Crystal & Space group & Case & Theory & Remark & Conduction band minimum below the vacuum level [eV] \\
\hline
monoclinic Ca2Zr3O8 (100) surface & #12 & 5.2 Å thick layer & r2SCAN meta-GGA & - & 0.50 \\
monoclinic ThPo2Br2 (001) surface & #12 & 13.5 Å thick layer & HSE06 hybrid DFT & - & 5.03 \\
monoclinic HfPt2S2Se4 & #12 & sheet, 1L & r2SCAN+D3(BJ) & - & 4.61 \\
avogadrite (potassium borofluoride) & - & (010) surface, 8.2 Å thick layer & DFT (PBEsol) & - & 1.39 \\
PtOF2 & - & point defect Se(F) (2-fold site) in a sheet, 1/16 substitution & r2SCAN meta-GGA & doubtful & 7.25 \\
rhombohedral Y5CN4 (11-20) surface & #166 & 3.4 Å thick layer & HISS & doubtful: the k-points may have missed a band edge, or a crossing of bands & 2.15 \\
In4Se3S & - & neutral point defect Vac(Se) (site 3 of 6) in a sheet, periodic cell with 32 atoms & HSE03 & doubtful & 4.79 \\
monoclinic CdZnSeTe (010) surface & #9 & 8.6 Å thick layer & DFT (PBEsol) & - & 3.89 \\
Mg2AgGaS4 & I-42m & (100) surface, 8.5 Å film & HSE06 hybrid DFT & - & 4.36 \\
HfTe & - & (11-20) film, around 7 Å in thickness & r2SCAN meta-GGA & - & 3.55 \\
tetragonal CsRbOsO4 (100) surface & #82 & 13.2 Å thick layer & mBEEF & - & 3.15 \\
tetragonal CaC4O4 (calcium squarate) & #141 & (110) surface, 9.7 Å thick layer & HSE06 hybrid DFT & - & 2.88 \\
monoclinic Pb3Sn2S2Te3 (010) surface & #8 & 8.7 Å thick layer & r2SCAN meta-GGA & - & 3.65 \\
half-Heusler NbCoGe (110) surface & - & 14.0 Å thick layer & r2SCAN+rVV10 & - & 4.25 \\
Rb2MgCl2I2 & I4/mmm & (100) surface, 12.7 Å film & WC & - & 2.22 \\
orthorhombic GaAlSe3 & #36 & sheet, 1L & TASK & - & 3.23 \\